amorphous InGaZnO4 of low density (4.75 g/cm³), nearest metal to an H on metal at an O vacancy holding one H (charge -1; with two electrons trapped on metals) by HSE06 ΔSCF on r²SCAN geometries (remark: not checked against measurements; a learned potential made the glass; some sites may ionize in a larger cell; some sites aren't minima in HSE06; most sites are probably less stable than at charge +1) => In 3d XPS BE shift variability between sites where the probed atom is In (1 SD, n = 4) 0.37 eV